{"compound": "AuMoV2", "space_group": "P4/mmm", "system": "at the lattice parameters of Ti2MoAu", "method": "PBEsol", "ρλ perpendicular to the c-axis [10⁻¹⁶ Ω m²]": 8.560, "product of resistivity and electron mean free path along the c direction [10⁻¹⁶ Ω m²]": 8.464}
{"compound": "Mn3Nb2Ti", "space_group": "P4/mmm", "system": "-0.5% axial strain in the [100] direction", "method": "r²SCAN", "cell volume per atom [Å^3/atom]": 13.8}
{"compound": "ordered Sr0.8Ca0.2O", "space_group": "I4/m", "method": "LDA", "cell volume per atom [Å^3/atom]": 15.7}
{"compound": "Cd2MgS3", "space_group": "P3m1", "system": "+1.2% (0001) biaxial strain", "method": "PET-OMAD-S (machine-learned potential)", "cell volume per atom [Å^3/atom]": 24.3}
{"compound": "Mo2V5", "space_group": "I4/mmm", "method": "PET-OMAD-S (machine-learned potential)", "frequency of the lowest Γ-point optical mode (negative values denote imaginary frequencies) [1/cm]": 53.00}
{"compound": "Mg3CdO4", "space_group": "Pmmm", "system": "-0.75% uniaxial strain along [100]", "method": "vdW-DF3-opt1", "E_strained − E_unstrained [meV/atom]": 0.499, "uniaxial stress (tension positive) [GPa]": -1.895}
{"compound": "Si2CN4", "space_group": "Aea2", "system": "-1.2% axial strain in the [100] direction", "method": "HISS", "cell volume per atom [Å^3/atom]": 12.9}
{"compound": "TlBr2I", "space_group": "P63/mmc", "method": "AM05", "electron effective mass [m0]": 0.82}
{"compound": "Hg4SnSe4Te", "space_group": "I-4m2", "method": "MACE-MPA-0 (machine-learned potential)", "cell volume per atom [Å^3/atom]": 33.9}
{"compound": "2H-MoTe2", "space_group": "P63/mmc", "system": "-1.5% strain along the [0001] axis, no transverse cell relaxation", "method": "LDA", "uniaxial stress (tension positive) [GPa]": -0.957}
{"compound": "WCd2MgO6", "space_group": "R3", "system": "+1.5% [0001]/[11-20] shear strain", "method": "r²SCAN", "remark": "without LO-TO splitting", "top zone-centre optical mode [1/cm]": 818}
{"compound": "AgIrRu2", "space_group": "Pmmm", "method": "HSE06", "calculated electronic band gap [eV]": 0.00}
{"compound": "PdAuLaGe2", "space_group": "I-4m2", "method": "MACE-MPA-0 (machine-learned potential)", "heat of formation [eV per atom]": -0.74}
{"compound": "SrCuPb", "space_group": "I41md", "method": "HSEsol", "DOS within ~0.2 eV of E_F [states/eV per atom]": 0.423}
{"compound": "ThCr2Si2-type Co2ScSi2", "method": "HSE06", "calculated electronic band gap [eV]": 0.00}
{"compound": "ordered AlAs0.25Sb0.75", "space_group": "R3m", "method": "MACE-MPA-0 (machine-learned potential)", "compression modulus [GPa]": 56}
{"compound": "GaPt2TiSr", "space_group": "I-4m2", "method": "r2SCAN-L", "DOS within ~0.2 eV of E_F [states/eV per atom]": 1.018}
{"compound": "Sc2SeI4", "space_group": "I4/mmm", "method": "optB88-vdW", "DOS within ~0.2 eV of E_F [states/eV per atom]": 1.336}
{"compound": "In5N2AsSb2", "space_group": "Cm", "method": "HSE06", "calculated electronic band gap [eV]": 0.00}
{"compound": "Nb4B2SnS", "space_group": "P-6m2", "method": "LDA", "heat of formation [eV per atom]": -0.77}
{"compound": "CdGeSe2", "space_group": "P4/mmm", "method": "PBEsol", "frequency of the lowest Γ-point optical mode (negative values denote imaginary frequencies) [1/cm]": -92.59}
{"compound": "Ga2AuCu3Ca4", "space_group": "Cm", "method": "PBEsol", "remark": "without LO-TO splitting", "top zone-centre optical mode [1/cm]": 214}
{"compound": "Ru5Co", "space_group": "P4/mmm", "method": "PBEsol", "cell volume per atom [Å^3/atom]": 12.9}
{"compound": "TiKF2Cl2", "space_group": "P4/mmm", "method": "r2SCAN+SOC", "DOS within ~0.4 eV of E_F [states/eV per atom]": 0.359, "maximum local spin moment [μ_B]": 0.903, "maximum absolute site-resolved orbital moment m_orb [μ_B]": 0.027}